DFT results

Task: estimate the a collision-limit estimate on CCSD(T)//PBE0-D3(BJ) result for the gas-phase reaction GaCl2Br → GaClBr + Cl (remark: not checked against measurements).
Answer: log10 of an upper bound on the high-pressure rate constant in s⁻¹ (200 °C) -26.9, log10 of an upper bound on the high-pressure rate constant in s⁻¹ (300 °C) -19.2 and log10 of an upper bound on the high-pressure rate constant in s⁻¹ (400 °C) -13.8

Q: What does a collision-limit estimate on CCSD(T)//PBE0-D3(BJ) give for the gas-phase reaction BH3(NMe3) → BH3 + NMe3 (remark: not checked against measurements)?
A: The log10 of an upper bound on the high-pressure rate constant in s⁻¹ (200 °C) is 1.2, the log10 of an upper bound on the high-pressure rate constant in s⁻¹ (300 °C) is 4.2 and the log10 of an upper bound on the high-pressure rate constant in s⁻¹ (400 °C) is 6.3.

Q: What does a collision-limit estimate on ωB97M(2)//PBE0-D3(BJ) give for the gas-phase reaction AuCl(CNMe) → AuCl + CNMe (CNMe: methyl isocyanide) (remark: not checked against measurements)?
A: The log10 of an upper bound on the high-pressure rate constant in s⁻¹ (200 °C) is -11.4, the log10 of an upper bound on the high-pressure rate constant in s⁻¹ (300 °C) is -6.3 and the log10 of an upper bound on the high-pressure rate constant in s⁻¹ (400 °C) is -2.7.

Task: estimate the a collision-limit estimate on CCSD(T)//PBE0-D3(BJ) result for the gas-phase reaction SiMe3(NEtMe) → SiMe2(NEtMe) + Me (remark: not checked against measurements).
Answer: log10 of an upper bound on the high-pressure rate constant in s⁻¹ (200 °C) -22.8, log10 of an upper bound on the high-pressure rate constant in s⁻¹ (300 °C) -15.5 and log10 of an upper bound on the high-pressure rate constant in s⁻¹ (400 °C) -10.5

Task: estimate the a collision-limit estimate on ωB97M(2)//PBE0-D3(BJ) result for the gas-phase reaction SF3 → SF2 + F (remark: not checked against measurements).
Answer: log10 of an upper bound on the high-pressure rate constant in s⁻¹ (200 °C) -9.6, log10 of an upper bound on the high-pressure rate constant in s⁻¹ (300 °C) -5.1 and log10 of an upper bound on the high-pressure rate constant in s⁻¹ (400 °C) -2.0

Task: estimate the a collision-limit estimate on CCSD(T)//PBE0-D3(BJ) result for the gas-phase reaction SnMe3(OEt) → SnMe3 + OEt (remark: not checked against measurements).
Answer: log10 of an upper bound on the high-pressure rate constant in s⁻¹ (200 °C) -19.6, log10 of an upper bound on the high-pressure rate constant in s⁻¹ (300 °C) -12.7 and log10 of an upper bound on the high-pressure rate constant in s⁻¹ (400 °C) -7.9

Q: What does a collision-limit estimate on PBE0-D3(BJ) give for the gas-phase reaction GeCl3(hfac) → GeCl3 + hfac (hfac: hexafluoroacetylacetonato) (remark: not checked against measurements)?
A: The log10 of an upper bound on the high-pressure rate constant in s⁻¹ (200 °C) is -9.5, the log10 of an upper bound on the high-pressure rate constant in s⁻¹ (300 °C) is -4.2 and the log10 of an upper bound on the high-pressure rate constant in s⁻¹ (400 °C) is -0.4.

Q: What does a collision-limit estimate on ωB97M-V//PBE0-D3(BJ) give for the gas-phase reaction W(NtBu)2Br2 → W(NtBu)2Br + Br (remark: not checked against measurements)?
A: The log10 of an upper bound on the high-pressure rate constant in s⁻¹ (200 °C) is -22.0, the log10 of an upper bound on the high-pressure rate constant in s⁻¹ (300 °C) is -15.0 and the log10 of an upper bound on the high-pressure rate constant in s⁻¹ (400 °C) is -10.1.

Task: estimate the a collision-limit estimate on PBE0-D3(BJ) result for the gas-phase reaction Si(OMe)3(Me-amd) → Si(OMe)2(Me-amd) + OMe (Me-amd: N,N'-dimethylacetamidinato) (remark: not checked against measurements).
Answer: log10 of an upper bound on the high-pressure rate constant in s⁻¹ (200 °C) -27.7, log10 of an upper bound on the high-pressure rate constant in s⁻¹ (300 °C) -19.4 and log10 of an upper bound on the high-pressure rate constant in s⁻¹ (400 °C) -13.6

Q: What does a collision-limit estimate on ωB97M-V//PBE0-D3(BJ) give for the gas-phase reaction SnCl(OH)3 → SnCl(OH)2 + OH (remark: not checked against measurements)?
A: The log10 of an upper bound on the high-pressure rate constant in s⁻¹ (200 °C) is -22.4, the log10 of an upper bound on the high-pressure rate constant in s⁻¹ (300 °C) is -15.4 and the log10 of an upper bound on the high-pressure rate constant in s⁻¹ (400 °C) is -10.5.

Q: What does a collision-limit estimate on ωB97M(2)//PBE0-D3(BJ) give for the gas-phase reaction ZrCl3(OCH2CF3) → ZrCl3 + OCH2CF3 (remark: not checked against measurements)?
A: The log10 of an upper bound on the high-pressure rate constant in s⁻¹ (200 °C) is -34.6, the log10 of an upper bound on the high-pressure rate constant in s⁻¹ (300 °C) is -25.1 and the log10 of an upper bound on the high-pressure rate constant in s⁻¹ (400 °C) is -18.5.

Task: estimate the a collision-limit estimate on r²SCAN-D4//PBE0-D3(BJ) result for the gas-phase reaction [Cd(NEt2)2]2 → 2 Cd(NEt2)2 (remark: not checked against measurements).
Answer: log10 of an upper bound on the high-pressure rate constant in s⁻¹ (200 °C) 7.2, log10 of an upper bound on the high-pressure rate constant in s⁻¹ (300 °C) 9.6 and log10 of an upper bound on the high-pressure rate constant in s⁻¹ (400 °C) 11.3